First-principles data

ordered Sn0.25Ge0.75P (space group Pm) by rev-vdW-DF2 => energy relative to the C2/m order 4.075 meV/atom
strontium nickel tantalum oxide Sr2NiTaO6 (space group Fm-3m), without spin polarization by optB88-vdW => density of states within about 0.4 eV of the Fermi level 0.301 states/eV per atom, energy relative to the ferromagnetic start 134.0 meV per Ni atom
BiSbO4 (space group Cmmm) by CHGNet 0.3.0 (machine-learned potential) => bulk modulus 131 GPa
Na3InCl6 (space group R-3) by r2SCAN meta-GGA => formation energy -1.81 eV/atom
V-Sn compound V7Sn (space group I4/mmm) by MACE-MPA-0 (machine-learned potential) => formation energy -0.04 eV/atom
chromium manganese germanide CrMnGe (space group P63/mmc) by PBEsol+DMFT => largest lasting moment of a d shell in the paramagnet 1.068 μB, largest instantaneous moment of a d shell 2.224 μB, mass enhancement of the quasiparticles 2.112
magnesium chromium nitride Mg3CrN4 (space group C2/m) by r2SCAN meta-GGA => electron effective mass 1.21 m_e
Co-In compound Co2In3 (space group P-3m1) by DFT (PBEsol) => bulk modulus 116 GPa